Calculations on the 10-cation-layer free-standing (112̄0) slab of hexagonal wurtzite ZnO (P63mc) (at -2% biaxial strain, bare) with r2SCAN+rVV10 (remark: not checked against measurements) yield an in-plane stress σ along the 5.10 Å cell vector (bulk reference at the same strain, + tensile, − compressive) of -3.66 GPa, an in-plane σ_bulk perpendicular to the 5.10 Å cell edge at the same strain (σ > 0 in tension) of -3.00 GPa, a σ12 magnitude for bulk material strained to match the film (axis 1 along the 5.10 Å cell edge, axis 2 in-plane) of 0.01 GPa, an in-plane surface stress τ in the direction of the 5.10 Å cell vector (positive in tension) of -0.36 N/m, a surface stress σs perpendicular to the 5.10 Å cell vector (negative if compressive) of 0.18 N/m and an absolute in-plane shear surface stress parallel to the 5.10 Å cell edge of 0.00 N/m. Calculations on a free-standing (100) film of 8 cation layers cut from tetragonal (P42/nmc) Hf0.5Zr0.5O2 (indexed on a 3.6 × 3.6 × 5.2 Å cell, Hf and Zr in alternate planes, at -1.5% biaxial strain, bare) with r2SCAN+rVV10 (remark: not checked against measurements) yield an in-plane stress σ along the 5.10 Å cell vector (bulk reference at the same strain, + tensile, − compressive) of -5.65 GPa, an in-plane σ_bulk perpendicular to the 5.10 Å cell edge at the same strain (σ > 0 in tension) of -4.36 GPa and a σ12 magnitude for bulk material strained to match the film (axis 1 along the 5.10 Å cell edge, axis 2 in-plane) of 0.04 GPa.